Simulation summary

Formula  Symmetry  Functional  Result
Ba2MgZn  Fm-3m  r2SCAN  unscreened plasma energy of free electrons 4.25 eV; lowest plasmon 7.93 eV; plasmonic quality −ε1/ε2 at 633 nm 0.16; sunlight absorbed by an opaque piece 39 %; daylight through a 10 nm film 35 %; mean interband ε2 from 800 to 2500 nm 22
Ru<sub>2</sub>Al<sub>9</sub>  P2<sub>1</sub>/c  r2SCAN  unscreened plasma energy of free electrons 3.34 eV; least unscreened plasma energy over polarisations 2.62 eV; lowest plasmon 17.80 eV; sunlight absorbed by an opaque piece 45 %; daylight through a 10 nm film 21 %; width of hyperbolic range 0.00 eV
Y<sub>5</sub>Ru<sub>4</sub>Sn  P4/mmm  r2SCAN  unscreened plasma energy of free electrons 5.13 eV; least unscreened plasma energy over polarisations 3.16 eV; lowest plasmon 11.80 eV; plasmonic quality −ε1/ε2 at 633 nm 0.17; sunlight absorbed by an opaque piece 42 %; daylight through a 10 nm film 34 %
La2RuCu2  C2/m  r2SCAN  unscreened plasma energy of free electrons 2.55 eV; least unscreened plasma energy over polarisations 2.27 eV; lowest plasmon 11.04 eV; plasmonic quality −ε1/ε2 at 633 nm 0.00; sunlight absorbed by an opaque piece 42 %; daylight through a 10 nm film 21 %
Ni<sub>5</sub>RuPt<sub>4</sub>  P4/mmm  r2SCAN  unscreened plasma energy of free electrons 5.72 eV; least unscreened plasma energy over polarisations 4.45 eV; lowest plasmon 23.03 eV; plasmonic quality −ε1/ε2 at 633 nm 0.84; sunlight absorbed by an opaque piece 24 %; daylight through a 10 nm film 17 %
Hf<sub>2</sub>SiP<sub>3</sub>  P-4m2  r2SCAN  unscreened plasma energy of free electrons 4.13 eV; least unscreened plasma energy over polarisations 1.92 eV; lowest plasmon 20.06 eV; sunlight absorbed by an opaque piece 49 %; daylight through a 10 nm film 25 %; width of hyperbolic range 0.00 eV
Ba<sub>3</sub>In<sub>2</sub>Si<sub>4</sub>  C2/m  r2SCAN  unscreened plasma energy of free electrons 1.71 eV; least unscreened plasma energy over polarisations 1.15 eV; lowest plasmon 11.31 eV; sunlight absorbed by an opaque piece 54 %; daylight through a 10 nm film 25 %; width of hyperbolic range 0.00 eV
Ta<sub>8</sub>Nb<sub>3</sub>  C2/m  r2SCAN  unscreened plasma energy of free electrons 7.34 eV; least unscreened plasma energy over polarisations 7.14 eV; lowest plasmon 22.37 eV; plasmonic quality −ε1/ε2 at 633 nm 0.45; sunlight absorbed by an opaque piece 31 %; daylight through a 10 nm film 39 %
Pd5Si  C2/m  r2SCAN  unscreened plasma energy of free electrons 4.14 eV; least unscreened plasma energy over polarisations 3.84 eV; plasmonic quality −ε1/ε2 at 633 nm 0.53; sunlight absorbed by an opaque piece 34 %; daylight through a 10 nm film 24 %; width of hyperbolic range 0.00 eV
RhAuBi<sub>4</sub>  C2/c  r²SCAN+rVV10  unscreened plasma energy of free electrons 3.31 eV; least unscreened plasma energy over polarisations 2.92 eV; lowest plasmon 15.41 eV; sunlight absorbed by an opaque piece 40 %; daylight through a 10 nm film 18 %; width of hyperbolic range 0.00 eV
RuBe<sub>2</sub>  P6<sub>3</sub>/mmc  r2SCAN  unscreened plasma energy of free electrons 4.14 eV; plasmonic quality −ε1/ε2 at 633 nm 0.24; sunlight absorbed by an opaque piece 35 %; daylight through a 10 nm film 15 %; mean interband ε2 from 800 to 2500 nm 54
LaAu<sub>8</sub>Al<sub>4</sub>  I4/mmm  r2SCAN  unscreened plasma energy of free electrons 4.96 eV; least unscreened plasma energy over polarisations 4.56 eV; lowest plasmon 13.24 eV; plasmonic quality −ε1/ε2 at 633 nm 0.74; sunlight absorbed by an opaque piece 31 %; daylight through a 10 nm film 27 %
Y<sub>2</sub>Co<sub>2</sub>Ga  Immm  r2SCAN  unscreened plasma energy of free electrons 3.30 eV; least unscreened plasma energy over polarisations 2.61 eV; lowest plasmon 13.59 eV; plasmonic quality −ε1/ε2 at 633 nm 0.00; sunlight absorbed by an opaque piece 45 %; daylight through a 10 nm film 26 %
AgTe<sub>5</sub>  Cmcm  r²SCAN+rVV10  unscreened plasma energy of free electrons 5.51 eV; least unscreened plasma energy over polarisations 4.69 eV; lowest plasmon 16.92 eV; plasmonic quality −ε1/ε2 at 633 nm 1.4; sunlight absorbed by an opaque piece 18 %; daylight through a 10 nm film 23 %
Ca<sub>2</sub>Ag<sub>2</sub>Zn  P4/mbm  r2SCAN  unscreened plasma energy of free electrons 5.31 eV; lowest plasmon 9.36 eV; plasmonic quality −ε1/ε2 at 633 nm 1.8; sunlight absorbed by an opaque piece 23 %; daylight through a 10 nm film 43 %; width of hyperbolic range 0.00 eV
Ti2Cr  I4/mmm  r2SCAN  unscreened plasma energy of free electrons 2.95 eV; lowest plasmon 8.66 eV; sunlight absorbed by an opaque piece 45 %; daylight through a 10 nm film 21 %; mean interband ε2 from 800 to 2500 nm 32
Sr<sub>3</sub>In<sub>9</sub>Al<sub>2</sub>  Immm  r2SCAN  unscreened plasma energy of free electrons 4.73 eV; least unscreened plasma energy over polarisations 4.43 eV; lowest plasmon 11.21 eV; plasmonic quality −ε1/ε2 at 633 nm 0.27; sunlight absorbed by an opaque piece 30 %; daylight through a 10 nm film 16 %
Ti<sub>3</sub>Mn<sub>2</sub>Ga  P4/mmm  r2SCAN  unscreened plasma energy of free electrons 3.23 eV; least unscreened plasma energy over polarisations 1.84 eV; lowest plasmon 15.88 eV; sunlight absorbed by an opaque piece 44 %; daylight through a 10 nm film 10 %; width of hyperbolic range 0.04 eV
CsEuS<sub>2</sub>  P6<sub>3</sub>/mmc  r²SCAN+rVV10  unscreened plasma energy of free electrons 1.15 eV; least unscreened plasma energy over polarisations 0.37 eV; lowest plasmon 9.03 eV; sunlight absorbed by an opaque piece 84 %; daylight through a 10 nm film 85 %; width of hyperbolic range 0.13 eV
V<sub>3</sub>W<sub>2</sub>Cr<sub>4</sub>  P-3m1  r2SCAN  unscreened plasma energy of free electrons 5.86 eV; least unscreened plasma energy over polarisations 5.37 eV; lowest plasmon 11.04 eV; sunlight absorbed by an opaque piece 36 %; daylight through a 10 nm film 14 %; width of hyperbolic range 0.00 eV
TaWS<sub>4</sub>  Amm2  r²SCAN+rVV10  unscreened plasma energy of free electrons 2.18 eV; least unscreened plasma energy over polarisations 0.47 eV; lowest plasmon 1.01 eV; interband onset 0.32 eV; width of clear window above plasmon 1.22 eV; sunlight absorbed by an opaque piece 70 %
LaYCu<sub>2</sub>As<sub>4</sub>  P4mm  r2SCAN  unscreened plasma energy of free electrons 5.13 eV; least unscreened plasma energy over polarisations 0.98 eV; lowest plasmon 15.57 eV; sunlight absorbed by an opaque piece 47 %; daylight through a 10 nm film 37 %; width of hyperbolic range 1.08 eV
IrPd<sub>3</sub>Ge<sub>4</sub>  Pm  r2SCAN  unscreened plasma energy of free electrons 3.92 eV; least unscreened plasma energy over polarisations 2.94 eV; lowest plasmon 18.42 eV; sunlight absorbed by an opaque piece 46 %; daylight through a 10 nm film 22 %; width of hyperbolic range 0.00 eV
ZrNiIn<sub>5</sub>  P4/mmm  r2SCAN  unscreened plasma energy of free electrons 4.77 eV; least unscreened plasma energy over polarisations 3.70 eV; lowest plasmon 12.64 eV; sunlight absorbed by an opaque piece 38 %; daylight through a 10 nm film 16 %; width of hyperbolic range 0.00 eV